| Formula | System | Functional | Remark | Harmonic wavenumber [cm-1] | Harmonic wavenumber with D in place of H [cm-1] |
|---|---|---|---|---|---|
| bare Si(001) slab with the (2×1) reconstruction | band of the wag of AsH2 bonded to Ge (one mode per cell) at the reacting site after the step AsH3(g) → AsH2* + H* (at neighbouring atoms of two dimers in one row (bare Ge and bare Ge)), computational cell 2.4 nm² in area | r²SCAN+rVV10 | the product may have lower forms | 586 | 423 |